Computed values

r2SCAN predicts that strontium lanthanum niobium oxide (Sr$_2$LaNbO$_6$) (C2/m, No. 12) has a density-of-states mass of conduction electrons of 2.3 mₑ, an electron effective density of states (Nc) at 300 K of 8.5e+19 cm^-3, an energy of the next conduction band above the lowest one of 0.25 eV, a hole mass of 3.5 mₑ, a density of states effective mass of holes of 4.0 mₑ and a N$_v$ at 300 K of 2e+20 cm^-3.

r2SCAN gives Zr2Ir3Si (R-3m) a Bader partial charge averaged over Zr sites of 1.70 e, a Bader partial charge averaged over Ir sites of -1.39 e and a Bader partial charge averaged over Si sites of 0.76 e.

r2SCAN+U predicts that CoCr3P6Te2O24 (P1) has a density-of-states mass of conduction electrons of 14 mₑ, an electron effective density of states (Nc) at 300 K of 1.3e+21 cm^-3, a CB1–CB2 separation within the CBM spin channel of 0.65 eV, an energy separation to the opposite-spin conduction band minimum of 0.36 eV, a hole mass of 31 mₑ and a density of states effective mass of holes of 10 mₑ.

r2SCAN gives cobalt cadmium nitride (Co$_3$CdN) (Pm$\bar{3}$m, No. 221) a Bader partial charge averaged over Co sites of 0.40 e, a Bader partial charge averaged over Cd sites of 0.17 e and a Bader partial charge averaged over N sites of -1.38 e.

r2SCAN predicts that Li2PtSb (F-43m) has a 5d orbital population per Pt atom (occupied states) of 9.3, an occupied Pt 5d band center relative to the Fermi level of -3.29 eV, a 5s orbital population per Sb atom (occupied states) of 1.6, an occupied Sb 5s band center relative to the Fermi level of -10.20 eV, a 5p orbital population per Sb atom (occupied states) of 4.0 and an occupied Sb 5p band center relative to the Fermi level of -3.67 eV.

r2SCAN predicts that calcium rhodium boride (CaRh$_4$B$_4$) (P4$_2$/n, No. 86) has a Ca-3d N(E$_F$) per eV per Ca atom of 0.19, a Rh-4d N(E$_F$) per eV per Rh atom of 0.54 and a B-2p N(E$_F$) per eV per B atom of 0.18.

r2SCAN+rVV10 gives Bi$_3$La$_8$SbTe$_4$ (R$\bar{3}$m, No. 166) a Bader partial charge averaged over La sites of 1.54 e, a Bader partial charge averaged over Bi sites of -1.63 e, a Bader partial charge averaged over Sb sites of -1.73 e and a Bader partial charge averaged over Te sites of -1.42 e.

r2SCAN gives Ca2Sb2O6(O2) (P-1) a 5s orbital population per Sb atom (occupied states) of 0.7, a centroid of the occupied Sb 5s PDOS (E$_{VBM}$ = 0) of -8.12 eV, a 5p orbital population per Sb atom (occupied states) of 1.1, a centroid of the occupied Sb 5p PDOS (E$_{VBM}$ = 0) of -4.73 eV, a 2p orbital population per O atom (occupied states) of 5.0 and a centroid of the occupied O 2p PDOS (E$_{VBM}$ = 0) of -2.63 eV.

r2SCAN predicts that BaPd$_5$In$_2$ intermetallic (Immm, No. 71) has a Pd–In nearest-neighbor distance of 2.62 Å and a Ba–Pd nearest-neighbor distance of 3.35 Å.

r2SCAN gives Y$_2$Au$_4$Zn$_3$ intermetallic (Cmce, No. 64) an average volume per atom of 19.0 Å³/atom.

r2SCAN gives ScZrIrAg intermetallic (F$\bar{4}$3m, No. 216) a N(E$_F$) of 0.78 per eV per atom.

r2SCAN+rVV10 gives strontium rhodium antimonide (SrRhSb) (P2$_1$/c, No. 14) an ε$_2$ at 0.5 eV excluding the intraband (Drude) term of 22, an ε$_2$ at 0.75 eV excluding the intraband (Drude) term of 25, an ε$_2$ at 1 eV excluding the intraband (Drude) term of 32, an ε$_2$ at 1.25 eV excluding the intraband (Drude) term of 27, an ε$_2$ at 1.5 eV excluding the intraband (Drude) term of 19 and an ε$_2$ at 2 eV excluding the intraband (Drude) term of 15.

r2SCAN gives lithium neptunium titanium sulfide (Li$_4$Np$_3$TiS$_8$) (R$\bar{3}$m, No. 166) a magnitude of the Np spin magnetic moment with spin-orbit coupling of 3.38 μ_B, a magnitude of the Ti spin magnetic moment with spin-orbit coupling of 1.07 μ_B and a spin contribution to the total magnetic moment with SOC of 12.61 μB per formula unit.

r2SCAN+rVV10 predicts that BrCs$_2$HO (P2$_1$/m, No. 11) has an energy offset between the first and second valence bands of 0.00 eV.

r2SCAN+rVV10 gives C$_{16}$H$_{12}$F$_3$N$_3$O$_3$S (P$\bar{1}$, No. 2) a H–N nearest-neighbor distance of 1.02 Å, a C–H nearest-neighbor distance of 1.08 Å, a C–N nearest-neighbor distance of 1.33 Å, a C–F nearest-neighbor distance of 1.34 Å and an O–S nearest-neighbor distance of 1.45 Å.

r2SCAN+rVV10 gives sodium manganese telluride (Na$_2$MnTe$_3$) (C2/m, No. 12) a principal EFG component V$_{zz}$ at the Mn site of -0.40 ×10²¹ V/m², a Mn quadrupolar asymmetry parameter η$_Q$ of 0.79, a magnitude of the Mn quadrupole coupling constant of 3.18 MHz and a frequency of the uppermost Mn NQR line of 0.872 MHz.

r2SCAN predicts that YFeNi$_2$ intermetallic (P6$_3$/mmc, No. 194) has an Y-4d N(E$_F$) per eV per Y atom of 0.62, a Fe-3d N(E$_F$) per eV per Fe atom of 0.47 and a Ni-3d N(E$_F$) per eV per Ni atom of 0.35.

r2SCAN shifted to the HSE06 gap predicts that cesium rubidium ruthenium fluoride (Cs$_2$RbRuF$_6$) (Fm$\bar{3}$m, No. 225) has a 589 nm absorption coefficient due to k-conserving transitions of 0.00 per μm and a limiting efficiency of a 0.5-micrometre-thick solar cell based on the direct absorption spectrum of 0.0 %.

r2SCAN predicts that LaCu$_2$Zn$_2$ intermetallic (I4/mmm, No. 139) has a N(E$_F$) of 0.64 per eV per atom.

r2SCAN predicts that samarium erbium sulfide (SmEr$_3$S$_6$) (P2$_1$/m, No. 11) has an energy offset between the first and second valence bands of 0.35 eV.

r2SCAN+rVV10 predicts that Sr2ZnSbAs (P21/m) has a distance to the convex hull of 41 meV atom⁻¹, a crystal binding energy relative to isolated atoms of 3.33 eV/atom, a ρ of 4.74 g/cm^3 and a formation energy per atom including spin-orbit coupling of -1.047 eV/atom.

r2SCAN + SOC gives cobalt nickel nitride (Co$_3$NiN) (Pm$\bar{3}$m, No. 221) a magnetic polarization J (spin only) of 1.32 T.

r2SCAN+U predicts that TbMnO4 (I41/amd) (remark: 4f levels left out) has a distance to the convex hull of 118 meV atom⁻¹, a ρ of 5.83 g/cm^3 and a non-4f contribution to the total magnetic moment of 0.00 μB per formula unit.

r2SCAN predicts that TiNb intermetallic (P4/nmm, No. 129) has a 3d orbital population per Ti atom (occupied states) of 2.8, an occupied Ti 3d band center relative to the Fermi level of -1.13 eV, a 4d orbital population per Nb atom (occupied states) of 4.4 and an occupied Nb 4d band center relative to the Fermi level of -1.66 eV.

r2SCAN gives Hf$_2$TiRh$_3$ intermetallic (Immm, No. 71) a Hf-5d N(E$_F$) per eV per Hf atom of 0.48, a Ti-3d N(E$_F$) per eV per Ti atom of 0.58 and a Rh-4d N(E$_F$) per eV per Rh atom of 0.18.

r2SCAN+rVV10 predicts that Y4CuTeSe2 (P2/m) has a 4d orbital population per Y atom (occupied states) of 2.2, an occupied Y 4d band center relative to the Fermi level of -2.73 eV, a 3d orbital population per Cu atom (occupied states) of 9.7, an occupied Cu 3d band center relative to the Fermi level of -3.15 eV, a 5s orbital population per Te atom (occupied states) of 1.6 and an occupied Te 5s band center relative to the Fermi level of -12.66 eV.

r2SCAN+rVV10 predicts that C$_{15}$H$_{26}$O$_3$S (P1, No. 1) has a m*$_h$ (∥ [1$\bar{1}$0]) of 4.4 mₑ and an effective mass of holes at an angle of 9° to [110] of 28 mₑ.

r2SCAN+rVV10 gives ErMo(CN)₈·4H₂O (P4/nmm) a heat of formation of -0.38 eV/atom.

r2SCAN gives C15 Fe$_2$Ti an ε$_2$ at 0.5 eV excluding the intraband (Drude) term of 27, an ε$_2$ at 0.75 eV excluding the intraband (Drude) term of 45, an ε$_2$ at 1 eV excluding the intraband (Drude) term of 39, an ε$_2$ at 1.25 eV excluding the intraband (Drude) term of 39, an ε$_2$ at 1.5 eV excluding the intraband (Drude) term of 37 and an ε$_2$ at 2 eV excluding the intraband (Drude) term of 32.

r2SCAN gives Ta4C2AsP (P-6m2) an ε$_2$ at 0.5 eV excluding the intraband (Drude) term of 19, an ε$_2$ at 0.75 eV excluding the intraband (Drude) term of 25, an ε$_2$ at 1 eV excluding the intraband (Drude) term of 41, an ε$_2$ at 1.25 eV excluding the intraband (Drude) term of 34, an ε$_2$ at 1.5 eV excluding the intraband (Drude) term of 23 and an ε$_2$ at 2 eV excluding the intraband (Drude) term of 20.

r2SCAN gives MgIn8Ga2 (Cmmm) a plasma frequency of 7.30 eV, a √⟨v_F²⟩ of 11.2 ×10⁵ m/s, a bulk resistivity × electron mean free path of 10.8 ×10⁻¹⁶ Ω m², a minimum plasma energy ħω_p of 6.90 eV, a maximum plasma energy ħω_p of 7.94 eV and a resistivity × MFP along the best axis of 9.39 ×10⁻¹⁶ Ω m².

HSE06 predicts that niobium iodide (NbI$_4$) (Cmc2$_1$, No. 36) has a computed min. direct gap of 1.03 eV, a computed electronic band gap E$_g$ with SOC included of 0.76 eV and a computed E$_g$^dir (with SOC) of 0.80 eV.